Computed values

Sr6TaSe8 [Fm-3m]
functional: SOGGA
volume per atom: 30.0 Å³/atom

S2Se6Sn3V [#156]
functional: LDA
calculated band-gap energy: 0.00 eV